First-principles data

Compound	Symmetry	Functional	Result
YMg4Ag	P-62m, #189	DFT (r2SCAN)	electronic density of states at the Fermi level N(E_F) 0.63 per eV per atom
NiCoPd2Te6	R3, #146	DFT (r2SCAN)	DOS at E_F with SOC 0.53 per eV per atom
Ca4Ni2Ga3	C2/m, #12	DFT (r2SCAN)	average Bader volume of Ca 17.1 Å³; average Bader volume of Ni 22.6 Å³; average Bader volume of Ga 29.8 Å³
Cu3Ir4O12	Im-3	r²SCAN+U	Cu 3d partial density of states at the Fermi level per eV per Cu atom 0.052; Ir 5d partial density of states at the Fermi level per eV per Ir atom 1.00; O 2p partial density of states at the Fermi level per eV per O atom 0.30
Mg2CdSe3	Cc, #9	DFT (r2SCAN)	band gap E_g neglecting spin-orbit coupling (r2SCAN) 2.51 eV
Cu7Ag	C2/m, #12	DFT (r2SCAN)	Drude plasma frequency 8.46 eV; RMS Fermi velocity 10.9 ×10⁵ m/s; ρ_0 × λ 7.67 ×10⁻¹⁶ Ω m²; ħω_p,min 8.04 eV; highest plasma frequency ω_p in any direction 8.75 eV; ρλ product along the best axis 7.24 ×10⁻¹⁶ Ω m²
CrI2	Cmc21	r²SCAN+U+rVV10	electric field gradient (EFG) V_zz at chromium nuclei -4.61 ×10²¹ V/m²; Cr-site field-gradient asymmetry parameter 0.01; absolute value of eQV_zz/h at the chromium nucleus 16.7 MHz; Cr NQR frequency ν_NQR (highest line) 8.37 MHz
Rb2CeAcTe4	P2/m, #10	r²SCAN+rVV10 shifted to the HSE06 gap	calculated absorption onset energy minus bandgap 0.98 eV; optical absorption edge at 10 μm⁻¹ (direct transitions only) 3.90 eV; absorption coefficient at 589 nm from direct transitions 0.00 per μm; theoretical maximum power conversion efficiency of a 0.5 μm thick solar cell from direct absorption 3.1 %
Ag6PbF12	R-3, #148	DFT (r2SCAN)	calculated energy gap 0.00 eV
FrLiMoO4	F-43m, #216	r²SCAN+U	O NQR frequency ν_NQR (highest line) 0.231 MHz
GdHoCu2O2Se2	P4mm, #99	r²SCAN shifted to the HSE06 gap	long-wavelength refractive index 2.61; ε_∞ 6.81; index of refraction at 589 nm 2.81; zero-frequency electronic birefringence Δn(0) 0.081; birefringence at a wavelength of 589 nm 0.136; optical absorption edge at 1 μm⁻¹ (direct transitions only) 2.44 eV
CaPdPt2B	P4/mmm, #123	DFT (r2SCAN)	Ca 3d partial density of states at the Fermi level per eV per Ca atom 0.096; Pd 4d partial density of states at the Fermi level per eV per Pd atom 0.21; Pt 5d partial density of states at the Fermi level per eV per Pt atom 0.46; B 2p partial density of states at the Fermi level per eV per B atom 0.44